Computed values

gaseous SnH2(NH2)2, name: diamidodihydridotin by r2SCAN-D4//ωB97X-D3(BJ) (remark: not checked against measurements) → first vertical ionization energy 8.58 eV, adiabatic ionization potential 8.13 eV
gaseous Si(NHSiMe3), name: (trimethylsilylamido)silicon by PBE0-D3(BJ)//ωB97X-D3(BJ) (remark: not checked against measurements) → first vertical ionization energy 6.55 eV, adiabatic ionization potential 6.14 eV
gaseous AlH(SH), name: hydrido(sulfanyl)aluminium by PBE0-D3(BJ)//ωB97X-D3(BJ) (remark: not checked against measurements) → first vertical ionization energy 8.04 eV, adiabatic ionization potential 7.24 eV, vertical EA 1.02 eV, adiabatic electron affinity E$_{ea}$ 1.43 eV, anion VDE 1.73 eV
gaseous MnI(CO)2, name: dicarbonyliodomanganese by PBE0-D3(BJ)//ωB97X-D3(BJ) (remark: not checked against measurements) → first vertical ionization energy 7.56 eV, adiabatic ionization potential 7.14 eV, adiabatic electron affinity E$_{ea}$ 1.88 eV